DFT results

HSE06 (partly with r²SCAN force constants) + T-matrix and Boltzmann transport run on 4H-carborundum, Na incorporated on the C sublattice, 4H polytype, hexagonal (h) C site, charge +3, Na relaxed off the site, like an interstitial beside a vacancy, no free-carrier scattering, 1e20 defects/cm³ (remark: the same calculation in r2SCAN missed its lab check on dopants that give free carriers; from a small supercell, whose images affect the defect strongly) finished: average defect scattering rate of 2 THz phonons from mass contrast alone = 0.011 ns⁻¹, average defect scattering rate of 3 THz phonons from mass contrast alone = 0.058 ns⁻¹, average defect scattering rate of 4 THz phonons from mass contrast alone = 0.19 ns⁻¹, average defect scattering rate of 6 THz phonons from mass contrast alone = 1.2 ns⁻¹, average defect scattering rate of 8 THz phonons from mass contrast alone = 7.3 ns⁻¹, average defect scattering rate of 12 THz phonons from mass contrast alone = 6.1 ns⁻¹
PBEsol (partly with r²SCAN force constants) + T-matrix and Boltzmann transport run on alpha-germanium, substitutional Sb impurity, charge +1, no free-carrier scattering, 1e20 defects/cm³ (remark: the same calculation in r2SCAN missed its lab check on dopants that give free carriers; the host's gap nearly or wholly closes in this functional) finished: average defect scattering rate of 0.5 THz phonons from mass contrast alone = 0.0067 ns⁻¹, average defect scattering rate of 1 THz phonons from mass contrast alone = 0.14 ns⁻¹, average defect scattering rate of 1.5 THz phonons from mass contrast alone = 1.9 ns⁻¹, average defect scattering rate of 2 THz phonons from mass contrast alone = 13 ns⁻¹, average defect scattering rate of 3 THz phonons from mass contrast alone = 8.1 ns⁻¹, average defect scattering rate of 4 THz phonons from mass contrast alone = 3.3 ns⁻¹
r²SCAN + T-matrix and Boltzmann transport run on cubic boron monophosphide, O incorporated on the P sublattice, charge -1, O relaxed off the site, no free-carrier scattering, 1e20 defects/cm³ (remark: this method missed its lab check on dopants that give free carriers) finished: average defect scattering rate of 1.5 THz phonons from mass contrast alone = 0.0079 ns⁻¹, average defect scattering rate of 2 THz phonons from mass contrast alone = 0.025 ns⁻¹, average defect scattering rate of 3 THz phonons from mass contrast alone = 0.13 ns⁻¹, average defect scattering rate of 4 THz phonons from mass contrast alone = 0.42 ns⁻¹, average defect scattering rate of 6 THz phonons from mass contrast alone = 2.5 ns⁻¹, average defect scattering rate of 8 THz phonons from mass contrast alone = 12 ns⁻¹
r²SCAN + T-matrix and Boltzmann transport run on β-Ga2O3 (space group C2/m), Cu on Ga's site, octahedral Ga site, neutral, 2 unpaired electrons, 1e20 defects/cm³ (remark: this method missed its lab check; leaves out scattering by the defect's spin or reorientation; the longest shear waves are probably too slow) finished: average defect scattering rate of 1 THz phonons from mass contrast alone = 0.00063 ns⁻¹
r²SCAN + T-matrix and Boltzmann transport run on α-aluminum(III) oxide, Co incorporated on the Al sublattice, charge -1, 3 unpaired electrons, no free-carrier scattering, 1e20 defects/cm³ (remark: this method missed its lab check on dopants that give free carriers; leaves out scattering by the defect's spin or reorientation) finished: average defect scattering rate of 2 THz phonons from mass contrast alone = 0.11 ns⁻¹, average defect scattering rate of 3 THz phonons from mass contrast alone = 0.69 ns⁻¹, average defect scattering rate of 4 THz phonons from mass contrast alone = 3.1 ns⁻¹, average defect scattering rate of 6 THz phonons from mass contrast alone = 54 ns⁻¹, average defect scattering rate of 8 THz phonons from mass contrast alone = 78 ns⁻¹, average defect scattering rate of 12 THz phonons from mass contrast alone = 35 ns⁻¹
HSE06 (partly with r²SCAN force constants) + T-matrix and Boltzmann transport run on cubic diamond (carbon), substitutional Na impurity, neutral, 3 unpaired electrons, 1e20 defects/cm³ (remark: the same calculation in r2SCAN missed its lab check; leaves out scattering by the defect's spin or reorientation; from a small supercell, whose images affect the defect strongly; rough, as an atom is too loosely held to be harmonic) finished: average defect scattering rate of 4 THz phonons from mass contrast alone = 0.036 ns⁻¹, average defect scattering rate of 6 THz phonons from mass contrast alone = 0.20 ns⁻¹, average defect scattering rate of 8 THz phonons from mass contrast alone = 0.75 ns⁻¹, average defect scattering rate of 12 THz phonons from mass contrast alone = 6.8 ns⁻¹, average defect scattering rate of 16 THz phonons from mass contrast alone = 46 ns⁻¹, average defect scattering rate of 24 THz phonons from mass contrast alone = 43 ns⁻¹
PBEsol (partly with r²SCAN force constants) + T-matrix and Boltzmann transport run on B4 zinc monoxide, Bi incorporated on the Zn sublattice, charge +1, no free-carrier scattering, 1e20 defects/cm³ (remark: the same calculation in r2SCAN missed its lab check on dopants that give free carriers; the longest shear waves are probably too slow) finished: average defect scattering rate of 0.5 THz phonons from mass contrast alone = 0.067 ns⁻¹, average defect scattering rate of 1 THz phonons from mass contrast alone = 1.4 ns⁻¹
HSE06 (partly with r²SCAN force constants) + T-matrix and Boltzmann transport run on IGZO (space group No. 160), Li incorporated on the Ga sublattice, ordered model, charge -2, no free-carrier scattering, 1e20 defects/cm³ (remark: the same calculation in r2SCAN missed its lab check on dopants that give free carriers; the real, disordered material conducts heat much less well) finished: average defect scattering rate of 0.5 THz phonons from mass contrast alone = 0.0042 ns⁻¹, average defect scattering rate of 1 THz phonons from mass contrast alone = 0.063 ns⁻¹, average defect scattering rate of 1.5 THz phonons from mass contrast alone = 0.30 ns⁻¹, average defect scattering rate of 2 THz phonons from mass contrast alone = 0.84 ns⁻¹, average defect scattering rate of 3 THz phonons from mass contrast alone = 1.2 ns⁻¹, average defect scattering rate of 4 THz phonons from mass contrast alone = 4.2 ns⁻¹